{"formula": "a free-standing (011) film of 8 cation layers cut from polar orthorhombic (Pca21) HfO2", "case": "polar axis c, with 2 × (O replaced by 2 F) on each face per 37 Å² cell", "xc": "r2SCAN+rVV10", "remark": "not checked against measurements; includes the effect of the field from its faces' net charge; rough, as the bare film leaves this phase", "reaction energy relative to the bare film per O replaced by 2 F, consuming HF and releasing H2O (negative if favorable) [eV]": -2.143}
{"formula": "amorphous Ga-Zn oxide (Ga:Zn = 1:5)", "case": "Ga atom (bonded to 4 O; 3.93 Å from the defect) at an O vacancy holding one H (charge +1; as H on metal; the missing O was bonded to 2 Ga and 1 Zn; nearest metals Ga at 1.7 Å, Zn at 1.8 Å, Ga at 3.0 Å, Zn at 3.5 Å and Zn at 3.5 Å)", "xc": "HSE06 on r2SCAN geometries", "remark": "such values missed their lab check; a learned potential made the glass; includes a lasting rearrangement of the glass", "⁷¹Ga quadrupole coupling constant (C_Q) [MHz]": 18.1}
{"formula": "Al substituting for Co at the coincidence interface of Si-terminated CoSi2(111) with β-Si3N4(0001)", "case": "one solute per 0.49 nm² of interface, lattice-matched at 4:1 surface cells with a 0° twist, mismatch strain of -1.2% and -1.2% taken up by Si3N4", "xc": "DFT-r2SCAN", "remark": "not checked against measurements; an idealized interface, with no sites tried inside the Si3N4", "E_seg,min (from a substitutional site in bulk CoSi2, negative if bound) [eV]": -1.18}
{"formula": "a-InGaZnO4 (low density, 4.75 g/cc)", "case": "In atom (with a share of the trapped electrons; neighbours O at 2.12, 2.17, 2.20 and 2.57 Å; nearest metal Ga at 2.95 Å; 1.68 Å from the defect) at an O vacancy (charge 0; the missing O was bonded to 1 In, 1 Ga and 1 Zn; nearest metals In at 1.7 Å, Ga at 1.7 Å, Zn at 2.4 Å, Ga at 3.0 Å and Zn at 3.7 Å)", "xc": "DFT-r2SCAN", "remark": "a learned potential made the glass", "change in s-orbital occupation in the atomic sphere relative to the same atom in the defect-free structure": 0.11}
{"formula": "gaseous HfHCl", "case": "name: chlorohydridohafnium", "xc": "ωB97M-V//ωB97X-D3(BJ)", "remark": "spin-contaminated", "GS spin multiplicity": 1}
{"formula": "gas-phase reaction Al(CH3CH(CH2)CH3)2Br → AlH(CH3CH(CH2)CH3)Br + CH3C(CH2)CH3", "xc": "CCSD(T)//PBE0-D3(BJ)", "remark": "the same calculation in ωB97M-V missed its lab check", "ΔrH(298 K) [kJ/mol]": 108.3}
{"formula": "the gas-phase dissociation NbFCl⁺ → NbF + Cl⁺", "xc": "ωB97M-V//ωB97X-D3(BJ)", "remark": "not checked against measurements", "dissociation energy D_0 [eV]": 10.11}
{"formula": "overlayer of C2H5 on Al-terminated Al3Ta(110)", "case": "1.4 nm² surface supercell", "xc": "rev-vdW-DF2", "work function at an adsorbate density of 4.3 nm⁻² [eV]": 4.51, "q_Bader per adsorbate (average, 4.3 nm⁻²) [e]": -0.69, "work function at an adsorbate density of 5.0 nm⁻² [eV]": 4.51, "q_Bader per adsorbate (average, 5.0 nm⁻²) [e]": -0.68, "work function at an adsorbate density of 5.7 nm⁻² [eV]": 4.52, "q_Bader per adsorbate (average, 5.7 nm⁻²) [e]": -0.67}